Calculated properties

Nb6MoNi5 intermetallic in No. 71
functional: MACE-MPA-0 (machine-learned potential)
remark: without LO-TO splitting
top zone-centre optical mode: 227 1/cm

Pt2CuAl4 intermetallic in No. 139
functional: r2SCAN+rVV10
mean atomic volume: 14.8 Å3/atom

C8H7SbTe2 in No. 4, -1.5% biaxial strain in (001), no Poisson relaxation
functional: LDA
theoretical minimum direct band gap: 0.543 eV

Hf4BC3 in No. 221
functional: r²SCAN
mean atomic volume: 12.8 Å3/atom

Ag2Cs4PAs in No. 38, +0.8% (100) biaxial strain
functional: HSE
longest Cs–neighbour distance in the first coordination sphere: 4.490 Å
lattice strain Δd/d0 of the (100) planes: -0.768 %

Si5C3 in No. 115, pressurized to 1.5 GPa
functional: GGA-PBEsol
mean atomic volume: 11.8 Å3/atom

In2Zn2S2Se3 in No. 164
functional: LDA
formation energy from the elements: -0.53 eV atom⁻¹

Cs2MgGe in Cmcm
functional: LDA
theoretical band-gap energy: 0.00 eV